First-principles data

r²SCAN run on a-InGaZnO₄ at a low density of 4.75 g/cm³, Ga atom (bonded to 4 O; 3.28 Å from the defect) at an O vacancy holding one H (charge +1; as H on metal; the missing O was bonded to 2 In and 1 Ga; nearest metals Ga at 1.8 Å, In at 2.3 Å, In at 2.7 Å, Zn at 3.2 Å and In at 3.5 Å) (remark: not checked against measurements; a learned potential made the glass; without the cell's charged background, about 0.2 eV higher per unit of positive charge; with the core hole its sign may differ) finished: Ga 1s binding energy shift without final-state effects, relative to the Ga average in the defect-free film = 0.58 eV, initial-state Ga 1s core-level binding energy shift relative to the same atom in the defect-free structure = 0.21 eV
r²SCAN run on amorphous Ga₂O₃, Ga atom (with a share of the trapped electrons; neighbours O at 1.90, 1.90 and 1.93 Å; nearest metal Ga at 2.60 Å; 1.36 Å from the defect) at an O vacancy (charge 0; the missing O was bonded to 3 Ga; nearest metals Ga at 1.4 Å, Ga at 1.6 Å, Ga at 2.1 Å, Ga at 3.0 Å and Ga at 3.4 Å) (remark: not checked against measurements; a learned potential made the glass; with the core hole its sign may differ) finished: Ga 1s binding energy shift without final-state effects, relative to the Ga average in the defect-free film = 0.17 eV, initial-state Ga 1s core-level binding energy shift relative to the same atom in the defect-free structure = 0.12 eV